Simulation summary

We ran DFT-HSE06 on rhombohedral PF3 [No. 160] and found that its calculated bandgap is 7.21 eV.
We ran r2SCAN+rVV10 on trigonal ScTe2 [No. 164] and found that its average volume per atom is 30.2 Å³ per atom.